When ilmenite NiTiO₃ [R3̄] is calculated with PBEsol+SOC, the calculated energy band gap is 0.81 eV.
When Gd₃TiO [P4̄m2] (keeping the Gd₃ZrO lattice) is calculated with HSE (remark: doubtful), the maximum local spin moment is 6.993 μ_B.
When C₅H₆N₂O₅ [P1̄] (under 3 GPa pressure) is calculated with rVV10, the calculated energy band gap is 2.17 eV.
When GdCuF₆ [R3̄m] is calculated with SevenNet-0 (machine-learned potential) (remark: without LO-TO splitting), the ω_max(Γ) is 566 1/cm.